{"formula": "Ta2Ti3WMo10", "sg": "Pmmm", "xc": "r²SCAN", "mean interatomic distance between titanium and its 8 nearest neighbouring atoms [angstrom]": 2.738}
{"formula": "Ta2TiW3Mo10", "sg": "Pmmm", "xc": "r²SCAN", "mean interatomic distance between titanium and its 8 nearest neighbouring atoms [angstrom]": 2.732}